cubic Au$_4$GeSb$_3$ [Pm$\bar{3}$m]
functional: vdW-DF-C09
remark: doubtful: it includes the strain energy of another functional's geometry
formation energy: 0.16 eV atom⁻¹

tetragonal LaPdAuGe$_2$ (1 0 0) surface [P4/nmm], 4.4 Å thick layer
functional: HSE12
remark: doubtful: it includes the strain energy of another functional's geometry
γ$_{surf}$: 1.11 J/m²

tetragonal Zr$_4$NbAu$_3$ [P4/mmm], Sc replacing Nb, on 1 of 4 sublattice sites
functional: r²SCAN+SOC
remark: doubtful: it includes the strain energy of another functional's geometry
energy of substitution: 0.27 eV

monoclinic KTO [C2/c], Ba replacing K, on 1 of 8 sublattice sites
functional: r²SCAN
computed largest energy gap near the Fermi level: 3.278 eV
computed HOMO-LUMO energy gap ΔE$_{HL}$: 0.717 eV
experimental value: KTaO3 (Pm-3m): band gap 3.5 eV (n-type)